Calculated properties

PET-OMat-S (machine-learned potential) gives a Sb-for-Sn substitution in SnC7 (P-43m) (1 in every 4 substituted) a substitution energy of 0.10 eV.